DFT results

ordered Cd0.2Zn0.8Se0.2Te0.8 (space group R3m) by PET-OMat-S+D3(BJ) (machine-learned potential) (remark: without LO-TO splitting) → highest Γ-point phonon frequency 220 cm⁻¹
Sr2SbBr (space group R-3m) by GGA-PBEsol (remark: without LO-TO splitting) → highest Γ-point phonon frequency 137 cm⁻¹
TiMn2Ga3 (space group Cmmm) by MACE-MPA-0 (machine-learned potential) (remark: without LO-TO splitting) → highest Γ-point phonon frequency 262 cm⁻¹
ordered Hf0.4Zr0.6N (space group I4/mmm) by PET-MAD-S 1.6 (machine-learned potential) (remark: without LO-TO splitting) → highest Γ-point phonon frequency 492 cm⁻¹
TiTa4Mo5 (space group P4/mmm) by GGA-PBEsol (remark: without LO-TO splitting) → highest Γ-point phonon frequency 272 cm⁻¹
YRuSb2 (space group P4/nmm) by PET-MAD-S 1.6 (machine-learned potential) (remark: without LO-TO splitting) → highest Γ-point phonon frequency 240 cm⁻¹
Fr2WOCl5 (space group I4mm) by GGA-PBEsol (remark: without LO-TO splitting) → highest Γ-point phonon frequency 949 cm⁻¹
In2Ga2STe3 (space group R3m) by r²SCAN (remark: without LO-TO splitting) → highest Γ-point phonon frequency 168 cm⁻¹
Ti3Mo2Al (space group P4/mmm) by EAM (force field) (remark: doubtful: it relaxed to a cell whose proportions differ from the given one's by over 8%; without LO-TO splitting) → highest Γ-point phonon frequency 269 cm⁻¹
AuCuSi (space group F-43m) by GGA-PBEsol (remark: without LO-TO splitting) → highest Γ-point phonon frequency 292 cm⁻¹
MgHgTe2 (space group P3m1) by GGA-PBEsol (remark: without LO-TO splitting) → highest Γ-point phonon frequency 243 cm⁻¹
Ba3WO6 (tribarium tungstate) (space group C2/m) by GGA-PBEsol (remark: without LO-TO splitting) → highest Γ-point phonon frequency 778 cm⁻¹
Rb2PdO2 (space group Immm) by GGA-PBEsol (remark: without LO-TO splitting) → highest Γ-point phonon frequency 502 cm⁻¹
PtBi2Se (space group R-3m) by GGA-PBEsol (remark: without LO-TO splitting) → highest Γ-point phonon frequency 135 cm⁻¹
Co2Al3 (space group I4/mmm) by PET-OMat-S (machine-learned potential) (remark: without LO-TO splitting) → highest Γ-point phonon frequency 395 cm⁻¹
SrAg2Bi2 (space group P4/nmm) by GGA-PBEsol (remark: without LO-TO splitting) → highest Γ-point phonon frequency 156 cm⁻¹
ordered In0.25Al0.75As0.75Sb0.25 (space group P3m1) by GGA-PBEsol (remark: without LO-TO splitting) → highest Γ-point phonon frequency 368 cm⁻¹
ZrS2I2 (space group P-1) by PET-OMAD-S+D3(BJ) (machine-learned potential) (remark: without LO-TO splitting) → highest Γ-point phonon frequency 531 cm⁻¹
ZrCoC (space group P-62m) by SevenNet-0 (machine-learned potential) (remark: without LO-TO splitting) → highest Γ-point phonon frequency 373 cm⁻¹
TaAu5 (space group Amm2) by GGA-PBEsol (remark: without LO-TO splitting) → highest Γ-point phonon frequency 153 cm⁻¹
Zr4PdAu (space group P4/mmm) by PET-MAD-S 1.6 (machine-learned potential) (remark: without LO-TO splitting) → highest Γ-point phonon frequency 213 cm⁻¹
SrRuSi2 (space group P2_1/m) by PET-OMAD-S (machine-learned potential) (remark: without LO-TO splitting) → highest Γ-point phonon frequency 419 cm⁻¹
V3Cr5 (space group P4/mmm) by GGA-PBEsol (remark: without LO-TO splitting) → highest Γ-point phonon frequency 351 cm⁻¹
V5Ge (space group Cmmm) by GGA-PBEsol (remark: without LO-TO splitting) → highest Γ-point phonon frequency 328 cm⁻¹